Calculations on LiCoP3O9 (P1, no. 1) (element: Li) with r2SCAN+U yield an average lithium binding energy of 5.78 eV, an average voltage for full Li extraction of 5.78 V, a volume change upon lithium uptake relative to the lithium-free structure of 1.9 %, an E_hull of the fully Li-depleted phase (that phase excluded from the hull) of 70 meV atom⁻¹ and a mean Li extraction potential from full to zero Li content of 5.78 V.